{"formula": "W2Mo2Se7Te", "sg": "No. 6", "case": "neutral Se vacancy defect (Vac_{Se}) (site 6 of 7), 24-atom host supercell, chemical potentials taken from the elemental phases", "xc": "rev-vdW-DF2", "formation enthalpy [eV]": 2.96}
{"formula": "Ag3In", "sg": "No. 65", "case": "neutral interstitial Ag (Ag_{i}), biaxially strained by +0.5% in the (110) plane, supercell of 32 atoms, indium-rich", "xc": "PBEsol", "formation enthalpy [eV]": 2.24}
{"formula": "MgZnO2", "sg": "No. 115", "case": "neutral Mg-on-Zn antisite (Mg_{Zn}), 64-atom host supercell, chemical potentials taken from the elemental phases", "xc": "r2SCAN", "formation enthalpy [eV]": -2.38}
{"formula": "GaSBr", "sg": "No. 59", "case": "neutral interstitial Br (Br_{i}), 24-atom host supercell, chemical potentials taken from the elemental phases", "xc": "PBE+D3", "remark": "doubtful: it includes the strain energy of another functional's geometry", "formation enthalpy [eV]": 1.90}
{"formula": "L12 LuGa3", "case": "neutral Ga-on-Lu antisite (Ga_{Lu}), Ga-rich limit, 32-atom supercell", "xc": "MACE-MPA-0 (machine-learned potential)", "formation enthalpy [eV]": 0.63}
{"formula": "Ga3AlO6", "sg": "No. 8", "case": "neutral Al-on-Ga antisite (Al_{Ga}) (site 3 of 3), 30-atom host supercell, chemical potentials taken from the elemental phases", "xc": "LDA", "remark": "doubtful: it includes the strain energy of another functional's geometry", "formation enthalpy [eV]": -2.98}
{"formula": "SnGeSi2O8", "sg": "No. 35", "case": "neutral O vacancy defect (Vac_{O}) (next to 1 Ge, 1 O, 1 Si and 1 Sn), 24-atom host supercell, chemical potentials taken from the elemental phases", "xc": "PBEsol", "formation enthalpy [eV]": 3.95}
{"formula": "Al2Ir", "sg": "No. 123", "case": "neutral Ir vacancy defect (Vac_{Ir}), Ir-rich limit, 24-atom supercell", "xc": "SevenNet-0 (machine-learned potential)", "formation enthalpy [eV]": 2.16}
{"formula": "In2PAs", "sg": "No. 115", "case": "neutral In-on-P antisite (In_{P}), 32-atom host supercell, chemical potentials taken from the elemental phases", "xc": "PET-OMat-S (machine-learned potential)", "formation enthalpy [eV]": 2.04}
{"formula": "MgZn2O3", "sg": "No. 156", "case": "neutral O vacancy defect (Vac_{O}) (site 2 of 6), 36-atom host supercell, chemical potentials taken from the elemental phases", "xc": "MACE-MPA-0 (machine-learned potential)", "formation enthalpy [eV]": 4.20}
{"formula": "Si2CGe", "sg": "No. 160", "case": "neutral Ge-on-Si antisite (Ge_{Si}) (next to 1 C), 28-atom host supercell, chemical potentials taken from the elemental phases", "xc": "r2SCAN", "formation enthalpy [eV]": 0.56}
{"formula": "TiSnS4", "sg": "I-4", "case": "neutral Sn vacancy, 30-atom cell, from the pure elements", "xc": "AM05", "remark": "doubtful: it includes the strain energy of another functional's geometry", "formation enthalpy [eV]": 1.80}
{"formula": "L12 ScIn3", "case": "neutral Sc vacancy defect (Vac_{Sc}), Sc-rich limit, 32-atom supercell", "xc": "PET-MAD-S 1.6 (machine-learned potential)", "formation enthalpy [eV]": 1.63}
{"formula": "TaWMo5P7", "sg": "P3m1", "case": "neutral Ta-on-P antisite (site 3 of 7), 42-atom cell, from the pure elements", "xc": "PET-OMat-S (machine-learned potential)", "formation enthalpy [eV]": 4.03}
{"formula": "SnSi2Ge3", "sg": "Cm", "case": "neutral H interstitial, 36-atom cell, from the pure elements", "xc": "LDA", "remark": "doubtful: it includes the strain energy of another functional's geometry", "formation enthalpy [eV]": 1.17}
{"formula": "Pb5Se4Te", "sg": "No. 12", "case": "neutral Se vacancy defect (Vac_{Se}) (site 1 of 2), 30-atom host supercell, chemical potentials taken from the elemental phases", "xc": "AM05", "formation enthalpy [eV]": 2.19}